crystal & symmetry & system & theory & remark & result \\
\hline
the reaction CH3CHCO* → CH2CHCO* + H* on Co(0001) & - & - & optB88-vdW//rev-vdW-DF2 & the same calculation in rev-vdW-DF2 missed its lab check & forward barrier E$_a$,fwd, referenced to the adsorbed reactant 0.65 eV; E$_a$,app (from the gas-phase reactant) -0.91 eV \\
the reaction Co(CO)3(NO)(g) + 2/3 Si3H8(g) → CoSi2(s) + 3 CO(g) + 8/3 H2(g) + NO(g) & - & - & ωB97M-V with measured sublimation enthalpies and rev-vdW-DF2's formation energy of the solid & this method missed its lab check & ΔH_298K for the reaction -1.43 eV \\
a-HfO$_2$ slab with 6.7 surface OH per nm² & - & reaction [C2H5S]* + HfCp(NMe2)3 → NMe2* + [C2H5S]Hf(C5H5)(NMe2)2 (HfCp(NMe2)3 = (cyclopentadienyl)tris(dimethylamido)hafnium) at a full inhibitor layer of ethanethiol (bound by EtSH + OH* → C2H5S* + H2O; 3.3 per nm²), less one molecule per cell,, supercell area of 1.19 nm² & optB88-vdW//r2SCAN+rVV10 & not checked against measurements; one patch of a glass that a learned potential made & reaction energy from the separated reactants to the adsorbed products -1.17 eV \\
Pca2₁ HfO$_2$ with 6.25% Sr on cation sites, compensated by vacancies on 3.12% of O sites & - & (111) film, 0% biaxial strain, Hf$_{30}$Sr$_2$O$_{62}$ SQS cell, single domain, axis 1 = long axis, axis 3 ∥ P (fluorite reference) & LDA & not checked against measurements & second-order elastic constant C44 90 GPa; second-order elastic constant C55 85 GPa; second-order elastic constant C66 115 GPa \\
gaseous OsS & - & name: osmium monosulfide & ωB97M-V without VV10//ωB97X-D3(BJ) & not checked against measurements & α$_{iso}$ (static, electronic) 10.4 Å³ \\
amorphous InGaZnO$_4$ with a low mass density of 5.24 g cm⁻³ & - & O atom (bonded to 3 In; 3.98 Å from the defect) at interstitial H (charge +1; as a hydroxyl; nearest metals Zn at 2.6 Å, Zn at 2.6 Å, In at 2.8 Å, In at 2.9 Å and Ga at 3.2 Å) & LAK on r2SCAN geometries & such values missed their lab check; a learned potential made the glass & C_Q(¹⁷O) 5.31 MHz \\
Lu5Si3 & P63/mcm & r2SCAN structure & PBEsol + Boltzmann transport with a constant mean free path & the same calculation in r2SCAN missed its lab check & effective carrier density derived from the magnitude of the averaged Hall coefficient at 295 K 0.511 ×10²² cm⁻³; Hall mobility per nm of mean free path at 295 K 3.58 cm² V⁻¹ s⁻¹ \\
Ta & No. 229 & point defect Si$_\text{Ta}$ & RPBE on r2SCAN geometries & not checked against measurements & solution energy of Si relative to bulk Si -0.44 eV \\